* AlAu₆Ti₂ (P4₂/mnm): r²SCAN Ti 3d contribution to N(EF) in states per eV per Ti atom 1.41, Au 5d contribution to N(EF) in states per eV per Au atom 0.10, Al 3p contribution to N(EF) in states per eV per Al atom 0.24
* BiBS3O12 (C2/c): r²SCAN hole mass along the b-axis 19 m0, hole effective mass mh* normal to the (001) plane 30 m0, hole effective mass along the a axis 44 m0
* CaO₅Se₂ (Pbcn): HSE calculated direct band gap 4.83 eV, calculated band gap in the presence of spin-orbit coupling 4.82 eV
* FeSb₂Zr₅ (I4/mcm), 121Sb Mössbauer effect: r²SCAN Sb isomer shift relative to InSb 2.12 mm/s, quadrupole coupling eQV_zz at the Sb site -5.48 mm/s, principal component of the electric field gradient at the antimony site 12.5 ×10²¹ V/m², electric field gradient asymmetry η at the antimony nucleus 0.97